First-principles data

An O atom (bonded to 2 Ga and 2 Zn; 2.85 Å from the defect) at an O vacancy holding one H (charge +1; as H on metal; the missing O was bonded to 1 Ga and 3 Zn; nearest metals Ga at 1.7 Å, Zn at 2.1 Å, Zn at 2.1 Å, Zn at 2.3 Å and Ga at 3.0 Å) in amorphous In-Ga-Zn oxide (In:Ga:Zn = 1:3:2) was studied in DFT-r2SCAN (remark: not checked against measurements; a learned potential made the glass; without the cell's charged background, about 0.2 eV higher per unit of positive charge; with the core hole its sign may differ), where its initial-state chemical shift of the O 1s binding energy from its mean in the defect-free film equals 0.19 eV and its change in the atom's initial-state O 1s binding energy on introducing the defect equals 0.14 eV.
Mn adatom on free-standing 1L 1H-MoSe2 with a V_Mo + 3V_Se defect complex of adjacent sites, cut from the upper face (where it lands from above) was studied in r2SCAN+rVV10, where its Bader charge of Mn equals 0.78 e, its Hirshfeld magnetic moment of Mn equals 3.78 Bohr magnetons, its total spin magnetic moment equals 5 Bohr magnetons, its shortest Mn–Se distance d_min equals 2.35 Å and its shortest Mn–Mo distance d_min equals 2.82 Å.
the reaction ScCl3(PH3)(g) + e⁻ → ScCl3⁺(g) + PH3(g) + 2e⁻ was studied in r2SCAN-D4//ωB97X-D3(BJ) (remark: not checked against measurements), where its thermochemical threshold at 0 K equals 11.56 eV.
Within r2SCAN+rVV10 with PBEsol's Born charges and ε∞, perovskite SrTiO3:Hf (1 Hf_Ti per 4 f.u.) ((110) film at -2% biaxial strain, space group P1, pseudocubic axes a ≤ b, single domain at 0 K and fixed strain) (remark: this method missed its lab check; for one orientation of the dopants; the cell is polar, so this may be a frozen ferroelectric's response; omits the quantum motion that keeps real SrTiO3 non-polar) is found to have an average static permittivity ⟨ε_s⟩ of 139, an out-of-plane ε(0) of 67.0, an ε_s along a of 83.9, a static permittivity in the b direction of 84.1 and a static permittivity parallel to the c axis of 248.